DFT results

## Ag$_6$SiSO$_8$ (I4$_1$/amd, no. 141)
LDA results
calculated largest energy gap near the Fermi level: 0.922 eV